Calculated properties

crystal, symmetry, system, method, remark, surface formation energy [J/m²]
TiNi3Al4, I4/mmm, "(100) surface, 3.9 Å film", DFT-HSE06, doubtful: it includes the strain energy of another functional's geometry, 1.74
ScZr2Zn3, "P4/mmm, No. 123", "(101) surface plane, 12.4 Å thick layer", SG4, doubtful: it includes the strain energy of another functional's geometry, 1.93
HfZrRuCo, "F-43m, No. 216", "(110) surface plane, 9.0 Å thick layer", DFT (LDA), doubtful: it includes the strain energy of another functional's geometry, 2.28
MnCu3Al6, "P3m1, No. 156", "(11-20) surface plane, 8.2 Å thick layer", DFT-PBEsol, -, 1.47
La6Co2Ni, "P-31m, No. 162", "(11-20) surface plane, 10.3 Å thick layer", DFT-r2SCAN, doubtful: it includes the strain energy of another functional's geometry, 0.83
La3NiSi3, "Imm2, No. 44", "(010) surface plane, 6.5 Å thick layer", SevenNet-l3i5 (machine-learned potential), -, 1.09
Y6Al2C, "Fm-3m, No. 225", "(111) surface plane, 5.5 Å thick layer", DFT-HSE06, doubtful: it includes the strain energy of another functional's geometry, 1.08
alpha-VIr, Cmmm, "(100) surface, 11.5 Å film", DFT-r2SCAN, -, 3.46
Mg5Cu, P-62m, "(10-10) surface, 9.2 Å film", TM, doubtful: it includes the strain energy of another functional's geometry, 1.03
ScHfAg, Pnma, "(001) surface, 12.0 Å film", HSE03, doubtful: it includes the strain energy of another functional's geometry, 2.17
Ba3LaO4, "C2/m, No. 12", "(010) surface plane, 9.4 Å thick layer", vdW-DF-cx, doubtful: it includes the strain energy of another functional's geometry, 1.22
LaYBi2, "R-3m, No. 166", "(11-20) surface plane, 6.8 Å thick layer", PET-OMat-S (machine-learned potential), -, 0.88
Ti2Au3, "P4/nmm, No. 129", "(100) surface plane, 11.8 Å thick layer", DFT-r2SCAN, doubtful: it includes the strain energy of another functional's geometry, 1.90
LiMgN, F-43m, "(110) surface, 7.0 Å film", DFT (LDA), -, 1.58
ZrNH, F-43m, "(110) surface, 7.0 Å film", DFT-HSE06, -, 1.34
Ti2Pd2GaSb, "I-42d, No. 122", "(110) surface plane, 4.3 Å thick layer", DFT-r2SCAN, doubtful: it includes the strain energy of another functional's geometry, 1.60
VRh5, "Cmmm, No. 65", "(010) surface plane, 5.6 Å thick layer", DFT-r2SCAN, -, 2.29
ScAu2Al, "Fm-3m, No. 225", "(110) surface plane, 6.9 Å thick layer", vdW-DF-cx, doubtful: it includes the strain energy of another functional's geometry, 1.54
Hf2Zr7, "P-62m, No. 189", "(10-10) surface plane, 7.5 Å thick layer", r2SCAN+SOC, doubtful: it includes the strain energy of another functional's geometry, 1.87
MgSc2N, P63/mmc, "(10-10) surface, 8.3 Å film", DFT-r2SCAN, -, 1.46
Pt8Ge, "I4/mmm, No. 139", "(100) surface plane, 4.1 Å thick layer", r2SCAN+SOC, doubtful: it includes the strain energy of another functional's geometry, 2.11
Ti2CoAl, R3m, "(11-20) surface, 4.3 Å film", DFT-r2SCAN, doubtful, 1.76
Ru3Rh, "Imm2, No. 44", "(100) surface plane, 6.7 Å thick layer", DFT-PBEsol, -, 3.60
BaThSb2, "R-3m, No. 166", "(11-20) surface plane, 11.5 Å thick layer", MACE-MPA-0 (machine-learned potential), -, 0.76
ordered K0.8Na0.2At, "R-3m, No. 166", "(11-20) surface plane, 10.0 Å thick layer", HSEsol, doubtful: it includes the strain energy of another functional's geometry, 0.17
ScPt2Si2, P4/nmm, "(100) surface, 7.7 Å film", DFT-r2SCAN, -, 1.62
Hf6CuZn5, "Immm, No. 71", "(001) surface plane, 20.7 Å thick layer", mBEEF, doubtful: it includes the strain energy of another functional's geometry, 1.80
La5Sn2Ge, Pbam, "(010) surface, 19.0 Å film", PET-OMat-S (machine-learned potential), -, 0.79
Ta6Al7, R-3m, "(10-11) surface, 8.7 Å film", DFT-r2SCAN, -, 2.16
Pb3Sn2S3Se2, I4mm, "(100) surface, 8.4 Å film", DFT (LDA), doubtful: it includes the strain energy of another functional's geometry, 0.38
Au3Sn2Ge2, C2/m, "(001) surface, 18.7 Å film", rev-vdW-DF2, doubtful: it includes the strain energy of another functional's geometry, 0.97
ScPd2In2, "P-3m1, No. 164", "(0001) surface plane, 5.5 Å thick layer", DFT-HSE06, doubtful: it includes the strain energy of another functional's geometry, 1.04